DFT results

At the PBEsol level, Al substituting for Sn (next to 6 Ag and 3 Sc) in ScAgSn (P31m) (1 in 9) shows a density of states within about 0.4 eV of the Fermi level of 0.347 states/eV per atom. According to r2SCAN, the neutral point defect Al_Ru in tetragonal Ag1 Al2 Ni1 Ru1 (I4mm, No. 107) (supercell of 25 atoms) has a density of states within about 0.4 eV of the Fermi level of 0.381 states/eV per atom.